Computed values

crystal; space group; case; functional; remark; result
cubic RuSi; #221; vacancy-assisted Be migration, on Si's site, paired with a vacancy of Si, rich limits set by the pure elements or spontaneous vacancies, ignoring other compounds; optB86b-vdW on r²SCAN geometries; "the same calculation in r2SCAN missed its lab check; may not be converged with the cell's size; diffusion in real samples may be far faster"; "Q with thermal equilibrium vacancies (Ru-rich limit) 2.11 eV; Q with thermal equilibrium vacancies (Si-rich limit) 2.71 eV"
cubic NiSi2; #225; vacancy-assisted Li migration, on Si's site, paired with a vacancy of Si, rich limits set by the pure elements or spontaneous vacancies, ignoring other compounds; PBEsol on r²SCAN geometries; "the same calculation in r2SCAN missed its lab check; may not be converged with the cell's size; an upper bound; diffusion in real samples may be far faster"; "Q with thermal equilibrium vacancies (Ni-rich limit) 1.61 eV; Q with thermal equilibrium vacancies (Si-rich limit) 2.29 eV"
hexagonal WC; #187; vacancy-assisted Sb migration, on W's site, paired with a vacancy of W, rich limits set by the pure elements or spontaneous vacancies, ignoring other compounds; optB86b-vdW on r²SCAN geometries; "the same calculation in r2SCAN missed its lab check; diffusion in real samples may be far faster"; "Q with thermal equilibrium vacancies (W-rich limit) 9.92 eV; Q with thermal equilibrium vacancies (C-rich limit) 9.42 eV"
cubic ScAl; #221; vacancy-assisted Ca migration, on Sc's site, paired with a vacancy of Sc, rich limits set by the pure elements or spontaneous vacancies, ignoring other compounds; r²SCAN; "this method missed its lab check; the whole cell distorts, so it may depend on the cell's size; an upper bound; diffusion in real samples may be far faster"; "Q with thermal equilibrium vacancies (Sc-rich limit) 2.90 eV; Q with thermal equilibrium vacancies (Al-rich limit) 1.91 eV"
tetragonal Nb4N3; #139; vacancy-assisted Re migration, on Nb's site, paired with a vacancy of Nb, rich limits set by the pure elements or spontaneous vacancies, ignoring other compounds; RPBE on r²SCAN geometries; "the same calculation in r2SCAN missed its lab check; diffusion in real samples may be far faster"; "Q with thermal equilibrium vacancies (Nb-rich limit) 4.69 eV; Q with thermal equilibrium vacancies (N-rich limit) 3.32 eV"
TiSi2; Cmcm; Si migration by the vacancy mechanism, self-diffusion, axes a < c < b, rich limits set by the pure elements or spontaneous vacancies, ignoring other compounds; RPBE on r²SCAN geometries; "the same calculation in r2SCAN missed its lab check; diffusion in real samples may be far faster"; "Q with thermal equilibrium vacancies (Ti-rich limit) 0.79 eV; Q with thermal equilibrium vacancies (Si-rich limit) 1.47 eV"
cubic RuTi; #221; vacancy-assisted Pd migration, on Ru's site, paired with a vacancy of Ru, rich limits set by the pure elements or spontaneous vacancies, ignoring other compounds; optB86b-vdW on r²SCAN geometries; "the same calculation in r2SCAN missed its lab check; an upper bound; diffusion in real samples may be far faster"; "Q with thermal equilibrium vacancies (Ru-rich limit) 6.46 eV; Q with thermal equilibrium vacancies (Ti-rich limit) 4.93 eV"
Ni2Si; Pnma; Ti migration by the vacancy mechanism, on Ni's site, paired with a vacancy of Ni, axes b < a < c, rich limits set by the pure elements or spontaneous vacancies, ignoring other compounds; optB86b-vdW on r²SCAN geometries; "the same calculation in r2SCAN missed its lab check; diffusion in real samples may be far faster"; "Q with thermal equilibrium vacancies (Ni-rich limit) 2.57 eV; Q with thermal equilibrium vacancies (Si-rich limit) 1.76 eV"